Compound, Symmetry, Case, Functional, Result, observed
magnesium nitride, P-3m1, -, HSE06 hybrid DFT, calculated E_gap 2.81 eV, "Mg3N2 (anti-bixbyite, Ia-3): band gap 2.8 eV"
cubic perovskite RbPaO3, -, (100) surface, r2SCAN+rVV10, surface energy per unit area 1.06 J/m^2, -
TiV2B6, P6/mmm, -, r2SCAN meta-GGA, ΔEf -0.88 eV/atom, -
Ba7SrBi16O48, P-31m, -, r2SCAN meta-GGA, net magnetization 0.00 Bohr magnetons per atom, -
Mg8Hg3RuS12, P1, -, r2SCAN meta-GGA, ΔEf -1.08 eV/atom, -
Ag2ZnSiSe3S, Cm, -, HSE06 hybrid DFT, calculated E_gap 1.54 eV, -
ZnAlON, Pmn21, -, r2SCAN+rVV10, calculated E_gap 2.69 eV, -
corundum-type Mg4Nb2O9, -, -, r2SCAN meta-GGA, energy of the self-trapped electron level below the conduction band edge 1.71 eV; EST (electron) 0.58 eV, -
SrCa3Ni4(SO4)8, C2, (100) surface, r2SCAN+U, surface energy per unit area 0.55 J/m^2, -
Y2Cd3In3, Pmmm, -, DFT (PBEsol), calculated density 7.75 g/cc; energy relative to competing phases 3 meV/atom; density of states at the Fermi energy 0.46 per eV per atom, -
Zr26FeP27, Fm-3m, -, DFT (PBEsol), net magnetization 0.06 Bohr magnetons per atom, -
CoSn2, C2/m, (110) surface, r2SCAN meta-GGA, E_vac − EF 4.27 eV, -